DFT-LDA predicts that Sr2PbSnO (space group No. 123) has a calculated VBM–CBM gap of 0.00 eV.
HSE gives RbTe (space group No. 189) (under 2 GPa pressure) a calculated VBM–CBM gap of 1.05 eV.
HSE predicts that Rb2I3BrF2 (space group No. 38) (Amm2-ordered, unlike-pair fraction 0%) has a calculated VBM–CBM gap of 2.03 eV.
HISS+SOC predicts that C6H6ClNO (space group No. 4) has a calculated VBM–CBM gap of 5.22 eV.